Calculated properties

[PBE+D3(BJ)] Sn₃S₄Se₂ in Cm: electron effective mass = 0.34 electron masses
[DFT (PBEsol)] ordered Sr₀.₅Ca₀.₅HfO₃ in I4̄2m: electron effective mass = 0.83 electron masses
[r2SCAN+D3(BJ)-ATM] ordered Hf₀.₅Zr₀.₅GeO₄ in Cm (remark: doubtful): electron effective mass = 0.92 electron masses
[DFT (r2SCAN)] ordered SrHf₀.₅Ti₀.₅O₃ in Amm2 (remark: doubtful): electron effective mass = 2.87 electron masses
[SCAN] Pb₃Nb₂SnO₉ in Cm: electron effective mass = 0.95 electron masses
[DFT (PBEsol)] LaScS₃ in Pnma, ε_biax = -2.25% in the (010) plane, all other strains zero (remark: doubtful): electron effective mass = 0.80 electron masses
[PBE+D3(BJ)] TiSiS4 in P-4m2 (remark: doubtful): electron effective mass = 2.04 electron masses
[DFT (PBEsol)] TiO2 in P3221: electron effective mass = 1.15 electron masses; vs lab value: TiO2 (anatase, I41/amd): electron mass = 1 m_e (approximate)